Computed values

Formula	System	Theory	Remark	Result
hydrogen-terminated silicon (111) surface (one H per topmost atom) after uptake of 5.2 HCl per square nanometer	recoil ejection of Cl from the surface, outermost Cl coordinated to 1 Si of the surface, one run after a 6.204 eV kick straight out along the normal, lateral cell area 1.15 nm², 0 K	r²SCAN molecular dynamics	-	PE gain (t = 9.27 fs) 0.92 eV; PE gain (t = 20.02 fs) 2.15 eV; PE gain (t = 32.65 fs) 3.16 eV; PE gain (t = 45.85 fs) 3.90 eV; PE gain (t = 63.45 fs) 4.34 eV; PE gain (t = 83.25 fs) 4.40 eV
fluorinated monoclinic HfO2(-111), with 18.3 F per nm²	one impact of a neutral 25 eV Ar atom, incident along the normal, aimed at a point 0.1 Å from the highest atom, which is F, on a line that passes 0.08 Å from F 1.8 Å above the top and 0.69 Å from Hf at the top, slab at 0 K, depths below the host's highest atom, negative above it	r²SCAN molecular dynamics	the total energy wasn't well conserved; one trajectory, not a mean	PE gain (t = 1.2 fs) 0.00 eV; PE gain (t = 7.1 fs) 0.15 eV; PE gain (t = 13.1 fs) 2.06 eV; PE gain (t = 19.9 fs) 10.42 eV; PE gain (t = 21.6 fs) 12.07 eV; PE gain (t = 55.3 fs) 8.26 eV
clean Pt(111)	one impact of a neutral 14.3 eV Xe atom, polar angle of incidence 45°, impact parameters of 1.69 Å and 0.41 Å with respect to two first-layer Pt atoms, surface temperature 0 K, depth counted downward from the top host atom	r²SCAN molecular dynamics	one trajectory, not a mean	PE gain (t = 1.3 fs) -0.07 eV; PE gain (t = 16.5 fs) -0.10 eV; PE gain (t = 30.6 fs) -0.11 eV; PE gain (t = 44.8 fs) -0.01 eV; PE gain (t = 59 fs) 0.67 eV; PE gain (t = 74.2 fs) 3.46 eV
initially clean W(110) surface with Cl at a coverage of 10.6 × 10¹⁴ cm⁻²	recoil ejection of Cl from the surface, outermost Cl coordinated to 1 W of the surface, one run after a 3.765 eV kick straight out along the normal, lateral cell area 0.85 nm², 0 K	r²SCAN molecular dynamics	the fragment may still share charge with the slab where its flight was stopped	PE gain (t = 13.37 fs) 0.72 eV; PE gain (t = 25.01 fs) 1.40 eV; PE gain (t = 41.28 fs) 2.04 eV; PE gain (t = 57.19 fs) 2.41 eV; PE gain (t = 79.39 fs) 2.68 eV; PE gain (t = 104.7 fs) 2.82 eV
p(2×2) buckled-dimer model of the bare Si₀.₅Ge₀.₅(100) surface	recoil ejection of Si from the surface, kick 25° from the outward normal at a random open azimuth to the Si atom, which has 3 Si-Ge bonds to the surface and lies 0.88 Å below the highest atom, 1.22 nm² cell at 0 K, one trajectory after a recoil of 6.818 eV	r²SCAN molecular dynamics	-	PE gain (t = 93.01 fs) 5.59 eV; PE gain (t = 118.68 fs) 5.63 eV
α-quartz SiO2(0001) with 9.7 geminal silanols per nm²	recoil ejection of H from the surface, outermost H coordinated to 1 O of the surface, one run after a 7.591 eV kick straight out along the normal, lateral cell area 1.44 nm², 0 K	r²SCAN molecular dynamics	-	PE gain (t = 1.43 fs) 0.57 eV; PE gain (t = 2.99 fs) 2.43 eV; PE gain (t = 4.88 fs) 4.19 eV; PE gain (t = 7.6 fs) 5.09 eV; PE gain (t = 12.1 fs) 5.55 eV; PE gain (t = 17.94 fs) 5.76 eV
initially bare Cu(111), then modified (added Cl: 4.6 per nm²)	recoil ejection of CuCl from the surface, kick along the outward normal to the group CuCl as a whole with ligands that it shared with its neighbours, which has 9 Cu-Cu and 2 Cl-Cu bonds to the surface and whose Cu lies 1.82 Å below the highest atom, 0.66 nm² cell at 0 K, one trajectory after a recoil of 5.135 eV	r²SCAN molecular dynamics	-	PE gain (t = 182.85 fs) 4.23 eV